H2S/anatase-TiO2(001), clean surface, molecular adsorbate, areal density 0.78 nm⁻²
functional: r²SCAN+rVV10
remark: the real surface's reconstruction is left out; at best metastable, as a reacted form is lower in r2SCAN+rVV10; a bond of the surface opens
slab deformation energy: 0.41 eV
molecular deformation energy on adsorption: 0.01 eV
interaction energy of the deformed adsorbate and surface: -1.27 eV
change in nonlocal dispersion energy on adsorption: -0.11 eV
adsorption-induced change in zero-point energy: 0.09 eV
highest-frequency harmonic mode of the adsorbate: 2685 cm^-1

reaction Ni(tmeda)Cl2* + SiH3* → Ni(tmeda)Cl* + SiH3Cl* on Ni/Si-terminated NiSi(111), tmeda: tetramethylethylenediamine
functional: optB88-vdW//rev-vdW-DF2
remark: the same calculation in rev-vdW-DF2 missed its lab check; no saddle, as the path falls straight to the products; further bonds break past the saddle
forward barrier on the proposed reaction coordinate, measured from the reactants adsorbed apart from each other: 0.89 eV

HBr adsorbed on bare Ta(110), coverage 0.81 per nm², reacted: split into Br (on Ta) and H (on Ta), 1 Br-H bond opened
functional: RPBE
remark: the same calculation in r2SCAN+rVV10 missed its lab check; other products may be lower
ΔE_ads, reactive, from the gas phase (exothermic < 0): -3.13 eV

amorphous 4:1:1 indium-gallium-zinc oxide, O atom (bonded to 1 In, 2 Ga and 1 Zn; 3.60 Å from the defect) at an O vacancy holding one H (charge +1; as H on metal; the missing O was bonded to 2 In and 1 Ga; nearest metals In at 2.0 Å, In at 2.2 Å, Ga at 2.9 Å, In at 3.3 Å and In at 3.9 Å)
functional: r²SCAN
remark: not checked against measurements; a learned potential made the glass; includes a lasting rearrangement of the glass; without the cell's charged background, about 0.2 eV higher per unit of positive charge; with the core hole its sign may differ
O 1s binding energy shift in the initial-state approximation, relative to the O mean in the pristine film: 0.17 eV
initial-state ΔBE(O 1s) vs. the same atom without the defect: 0.29 eV

α-quartz SiO2 (space group P3221), interstitial Na, net spin 1 μB at charge 0 and 0 μB at charge -1, in a metastable form at charge 0
functional: r²SCAN + one-dimensional multiphonon theory with HSE06 coupling
remark: one charge is never the lowest (negative U); the carrier moves to other atoms on the way, and a lower barrier may exist; one vibration describes it poorly; other routes probably dominate; such values missed their lab check badly, and real capture can be far faster
hole-capture cross section of the -1 charge state at 300 K, direct multiphonon process: 6.9e-20 cm²

CH3CC* → CH3C* + C* on Ru/Si-terminated RuSi(110) (CsCl structure)
functional: optB88-vdW//rev-vdW-DF2
remark: the same calculation in rev-vdW-DF2 missed its lab check; a much lower path may exist
forward barrier Ea,fwd, referenced to the adsorbed reactant: 1.59 eV

gaseous SiF3(SH)
functional: PBE0-D3(BJ)
coordination bond length Si-F, central atom to ligand: 1.573 Å
coordination bond length Si-S, central atom to ligand: 2.090 Å
intrinsic atomic orbital charge on the central Si: 1.83 e
net atomic charge of the central silicon atom by Bader partitioning: 3.20 e

amorphous InGaZnO4 (a-InGaZnO4), Ga atom (neighbours O at 1.87, 1.89, 2.05 and 2.12 Å; H at 1.56 Å; nearest metal Zn at 2.89 Å; 1.56 Å from the defect) at an O vacancy holding one H (charge -1; as H on metal; the missing O was bonded to 1 In and 3 Ga; nearest metals Ga at 2.0 Å, Ga at 2.2 Å, Ga at 2.5 Å, In at 2.5 Å and In at 2.9 Å)
functional: r²SCAN
remark: not checked against measurements; a learned potential made the glass; metals trap two of the electrons, and in HSE06 such forms are almost never as stable as charge +1; without the cell's charged background, about 0.2 eV higher per unit of positive charge; with the core hole its sign may differ
Ga 1s binding energy shift in the initial-state approximation, relative to the Ga mean in the pristine film: -0.15 eV
initial-state ΔBE(Ga 1s) vs. the same atom without the defect: -0.23 eV

c-In2O3, point defect V_{O}, charge +1, spin 1/2, about C1 symmetry, nucleus: In with 5 O at 2.08 to 2.19 Å, with the most spin
functional: HSE
remark: probably depends on the cell's size; the isotropic part lacks core polarization
¹¹⁵In isotropic hyperfine constant: 823 MHz
anisotropic ¹¹⁵In hyperfine interaction constant b (A∥ = a + 2b): 17.2 MHz

W(NtBu)2(NMe2)2 adsorbed on β-Si3N4(0001) with 6.0 F and 6.0 NH per nm², molecular adsorbate, areal density 0.67 nm⁻²
functional: r²SCAN+rVV10
slab deformation energy: 0.01 eV
molecular deformation energy on adsorption: 0.03 eV
interaction energy of the deformed adsorbate and surface: -0.79 eV
change in nonlocal dispersion energy on adsorption: -0.65 eV

dissociative electron attachment to gas-phase IrH(CO)3 yielding Ir(CO)3⁻ + H
functional: B2GP-PLYP-D3(BJ)//ωB97X-D3(BJ)
remark: not checked against measurements
thermochemical threshold at 0 K: 0.52 eV

gas-phase reaction AsMe3 + H2O → AsMe2(OH) + CH4
functional: transition-state theory on ωB97M-V//PBE0-D3(BJ)
remark: not checked against measurements; the barrier from the reactants' complex may be much higher
log10 of the rate per molecule in s⁻¹ at a co-reactant partial pressure of 100 Pa and 200 °C: -24.8
log10 of the rate per molecule in s⁻¹ at a co-reactant partial pressure of 100 Pa and 300 °C: -19.9
log10 of the rate per molecule in s⁻¹ at a co-reactant partial pressure of 100 Pa and 400 °C: -16.4